Computed values

Within DFT (r2SCAN), tetragonal ordered Mg0.5Zn0.5Se (space group P-4m2, No. 115) (2 GPa) is found to have a cell parameter a of 4.050 Å, a cell length c of 5.769 Å, a ρ of 4.346 g/cm^3, an average nearest-neighbor distance of 2.467 Å, a smallest first-neighbour distance of selenium of 2.447 Å and a longest center-to-vertex distance in the Se coordination polyhedron of 2.527 Å.